Calculated properties

At the GGA-PBEsol level, ordered Zr₀.₅Ti₀.₅Si (space group P2/m, No. 10) shows an average Si-site bond length (12 nearest neighbors) of 2.836 Å.